| formula | symmetry | system | functional | remark | result |
|---|---|---|---|---|---|
| Ga2AlNAs2 | I-4m2, no. 119 | at 5 GPa | PET-OMat-S (machine-learned potential) | without LO-TO splitting | highest optical phonon frequency at Γ 473 cm-1 |
| γ-CuTi-type TiAg | - | +2.4% uniaxial strain along [110] | optB88-vdW | - | density of states within about 0.2 eV of the Fermi energy 0.479 states/eV per atom; mean magnitude of the group velocity on the Fermi surface 3.715 10⁵ m/s; elastic strain energy 1.966 meV atom⁻¹; applied uniaxial stress (σ > 0 for tension) 1.654 GPa |
| CaY2InN | P4/mmm | - | OFR2 | - | mean atomic volume 22 Å3/atom |
| LuTiAl6 | P4/mmm, no. 123 | - | r²SCAN | - | room-temperature resistivity 11 μΩ·cm |
| Mg5CdSe6 | Cm | - | GGA-PBEsol | - | Γ-point frequency of the computational cell's topmost phonon branch 297.4 cm-1; mixing enthalpy with respect to F-43m CdSe and F-43m MgSe 0.709 meV atom⁻¹ |
| GaAl2NP2 | Imm2 | at 3 GPa | r2SCAN0 | - | computed minimum direct band gap 2.267 eV |
| Sc2AlSi2 | Immm | - | r²SCAN | - | room-temperature resistivity 19 μΩ·cm |
| Sr2CdIn3 | Cm, no. 8 | - | r²SCAN | - | density of states within about 0.2 eV of the Fermi energy 0.339 states/eV per atom; unscreened plasma energy averaged over polarisation directions 3.141 eV; product of resistivity and electron mean free path, averaged over directions 30.70 10⁻¹⁶ Ω m² |
| WAlS4 | C2/m, no. 12 | - | r²SCAN | - | density 4.939 g cm⁻³; ⟨dNN⟩ 2.317 Å; a-axis lattice constant 11.12 Å; cell parameter along the b axis 6.769 Å; c-axis length 6.109 Å; ∠(a, c) of the conventional cell 97.33 ° |
| WMo2Pt | P4/mmm, no. 123 | - | PET-OMAD-S (machine-learned potential) | without LO-TO splitting | highest optical phonon frequency at Γ 221 cm-1 |
| ordered LaOCl0.5I0.5 | P4mm, no. 99 | - | AM05 | - | mean atomic volume 23 Å3/atom |
| La2CrMoO8 | C2 | +3% uniaxial strain along [001] | GGA-PBEsol | - | a-axis lattice constant 7.420 Å; cell parameter along the b axis 11.62 Å; c-axis length 5.248 Å; density 5.718 g cm⁻³; ⟨dNN⟩ 1.893 Å; minimum first-shell distance around Mo 1.781 Å |
| InGa2AlP4 | P-42m | -0.5% biaxial strain in the (001) plane | GGA-PBEsol | - | static εr 12 |
| TiCu3 | Pmmn | -1.5% uniaxial strain along [100], other dimensions held | r²SCAN | - | ⟨dNN⟩ 2.515 Å; minimum first-shell distance around Ti 2.554 Å; distance from Ti to its farthest first-shell neighbor 2.695 Å |
| Mn2RhGe | P4/mmm, no. 123 | - | HSE03 | - | computed bandgap energy 0.0 eV |
| BaB2SiO6 | R-3, no. 148 | - | TM | - | me* 1.16 m_0 |